When Br_C in 4H-SiC (Wyckoff 2b site, 4-fold coordinated by Si, mean neighbour distance 1.88 Å) is calculated with DD-RSH-CAM (remark: this charge state isn't settled), the d_min(Br–Si), q = +3 is 2.33 Å, the distance of the Br atom from the lattice site, charge +3 is 0.01 Å, the d_min(Br–Si), q = +2 is 2.32 Å, the distance of the Br atom from the lattice site, charge +2 is 0.05 Å, the d_min(Br–Si), q = 0 is 2.33 Å and the distance of the Br atom from the lattice site, charge 0 is 0.04 Å.